Simulation summary

According to PBE+D3(BJ), S1 Se1 W1 (No. 164) has a formation enthalpy of -0.75 eV per atom.